crystal; symmetry; functional; result
Sc2HfTe5; C2/m, monoclinic; r2SCAN+rVV10; "density ρ 6.12 g/cc; energy above the lowest-energy combination of other phases 43 meV per atom; E_coh per atom 4.68 eV per atom"
NaLiScO2F; P3m1; r²SCAN; "density ρ 3.27 g/cc; E_coh per atom 5.32 eV per atom"
LiSiBS4; I-4; r²SCAN; "density ρ 2.31 g/cc; energy above the lowest-energy combination of other phases 13 meV per atom; E_coh per atom 4.31 eV per atom"
ScOs4Al8; I4/mmm, tetragonal; r²SCAN; "density ρ 8.92 g/cc; energy above the lowest-energy combination of other phases 57 meV per atom; E_coh per atom 5.60 eV per atom; DOS(E_F) 0.17 per eV per atom"